First-principles data

Zn3CdTeSe3 (R3m)
functional: optB88-vdW
remark: doubtful: it includes the strain energy of another functional's geometry
mixing energy relative to Zn3CdTe4 and Zn3CdSe4 in the P-43m structure: 16.31 meV atom⁻¹